DFT results

Crystal	Space group	System	Theory	Remark	Result
tetragonal K2TaSbO6	P4/mmm	+3% uniaxial strain along [110], other dimensions held	SevenNet-0 (machine-learned potential)	-	elastic strain energy 10.87 meV/atom; applied uniaxial stress (σ > 0 for tension) 8.579 GPa
CuHfF6	P-1	+3% shear strain between [100] and [010]	PET-MAD-S 1.6 (machine-learned potential)	doubtful	elastic strain energy 0.942 meV/atom; τ 0.763 GPa
51R-carborundum	-	+1.6% biaxial strain in the (0001) plane, other dimensions held	Tersoff (force field)	-	elastic strain energy 9.716 meV/atom; mean in-plane normal stress in the tension-positive convention 9.073 GPa
tetragonal NaBiF2Br2	P4mm	+2% biaxial strain in the (001) plane, other dimensions held	PBEsol	-	elastic strain energy 5.157 meV/atom; mean in-plane normal stress in the tension-positive convention 2.012 GPa
monoclinic NiCu4	C2/m	-0.5% biaxial strain in the (100) plane	MEAM (force field)	-	elastic strain energy 0.460 meV/atom; mean in-plane normal stress in the tension-positive convention -1.258 GPa
rhombohedral RuPt	R-3m	+0.5% biaxial strain in the (0001) plane	PET-MAD-S 1.6 (machine-learned potential)	-	elastic strain energy 1.246 meV/atom; mean in-plane normal stress in the tension-positive convention 2.765 GPa
1T-hafnium(IV) sulfide	P-3m1	-1% biaxial strain in the (0001) plane	LDA	-	elastic strain energy 2.649 meV/atom; mean in-plane normal stress in the tension-positive convention -1.854 GPa
tetragonal AgCuIn4	I422	+3% uniaxial strain along [001], other dimensions held	r2SCAN	doubtful	elastic strain energy 4.389 meV/atom
orthorhombic Si2GeO6	C222	+1.5% biaxial strain in the (100) plane	PBEsol	-	elastic strain energy 3.161 meV/atom; mean in-plane normal stress in the tension-positive convention 2.409 GPa
BeGeCTe	I212121	-1.6% uniaxial strain along [100]	PET-OMAD-S (machine-learned potential)	-	elastic strain energy 1.163 meV/atom; applied uniaxial stress (σ > 0 for tension) -1.358 GPa
trigonal Sb8Se3Te	P3m1	-2.4% biaxial strain in the (0001) plane	PBE	-	elastic strain energy 7.236 meV/atom; mean in-plane normal stress in the tension-positive convention -1.682 GPa
wurtzite ZnO	P63mc	-0.8% biaxial strain in the (0001) plane	SevenNet-l3i5+D3(BJ) (machine-learned potential)	-	elastic strain energy 0.995 meV/atom; mean in-plane normal stress in the tension-positive convention -1.651 GPa